DFT results

[PBE+U] TiNI (titanium nitride iodide), two-dimensional (2D) nanosheet: electron affinity = 4.95 eV
[r2SCAN] CdBrI, two-dimensional (2D) nanosheet, +1.6% biaxial strain in its plane (remark: doubtful): electron affinity = 3.86 eV
[HSE03] SnZrTiS6, two-dimensional (2D) nanosheet: electron affinity = 5.78 eV
[PBEsol] WRe2S3Se3, two-dimensional (2D) nanosheet, +1% biaxial strain in its plane (remark: doubtful): electron affinity = 4.24 eV
[r2SCAN] ZrSeS, two-dimensional (2D) nanosheet: electron affinity = 5.18 eV
[HSE06@PBE] GeS2 (germanium(IV) sulfide), two-dimensional (2D) nanosheet, +1.5% uniaxial strain in its plane, at right angles to a shortest lattice vector: electron affinity = 3.88 eV
[LDA] SnSSe, two-dimensional (2D) nanosheet (remark: doubtful): electron affinity = 5.58 eV
[PBE0@PBE] TlI (thallous iodide), two-dimensional (2D) nanosheet: electron affinity = 1.95 eV
[PBE] Sb2SeTe2, two-dimensional (2D) nanosheet, +0.5% biaxial strain in its plane: electron affinity = 4.47 eV
[PBEsol] HfS2 (hafnium disulphide), two-dimensional (2D) nanosheet, +2% uniaxial strain along a shortest lattice vector: electron affinity = 5.24 eV
[optB86b-vdW] WTe2 (tungsten telluride), two-dimensional (2D) nanosheet: electron affinity = 3.73 eV
[HSE06] ordered ScAsSe0.5S1.5Te, two-dimensional (2D) nanosheet (remark: doubtful): electron affinity = 4.87 eV
[PBEsol] GaTe, sheet: electron affinity = 3.82 eV
[PBE] Al2BN3, sheet, -2% biaxial strain in its plane: electron affinity = 1.97 eV
[PBEsol] ordered PtS0.5Se1.5, two-dimensional (2D) nanosheet (remark: doubtful): electron affinity = 4.56 eV
[r2SCAN] MoSSe, sheet, +2% biaxial strain in its plane: electron affinity = 4.51 eV
[revPBE] CrOCl (chromium(III) oxychloride), two-dimensional (2D) nanosheet: electron affinity = 4.62 eV
[PW91] HfZrS4, sheet, +3% biaxial strain in its plane: electron affinity = 5.17 eV
[MS2] ZrTiP2Cl2, sheet (remark: doubtful): electron affinity = 4.79 eV
[rev-vdW-DF2] ordered PbS0.25Se0.25Te0.5, two-dimensional (2D) nanosheet (remark: doubtful): electron affinity = 4.27 eV
[HSE06] Bi2Te3 (bismuth(III) telluride), two-dimensional (2D) nanosheet: electron affinity = 4.27 eV
[PBE] ordered Ge0.5Sn0.5S0.5Se1.5, two-dimensional (2D) nanosheet (remark: doubtful): electron affinity = 5.55 eV
[PBEsol] AsSb3Se3Te3, sheet (remark: doubtful): electron affinity = 4.77 eV
[r2SCAN] ordered VS1.5Se0.5, two-dimensional (2D) nanosheet, +2% biaxial strain in its plane (remark: doubtful): electron affinity = 5.62 eV